the reaction Si2H6* → SiH3SiH2* + H* on Mo(110) precovered with 8.0 O per nm², 1.12 nm² cell; r2SCAN+rVV10//rev-vdW-DF2 (remark: the same calculation in rev-vdW-DF2 missed its lab check on clean surfaces' barriers; the layer rearranges into a higher form than its reference, and a lower one may exist; an adsorbate has partly split); E_a of the reverse step, with the products adsorbed apart as the reference: 0.36 eV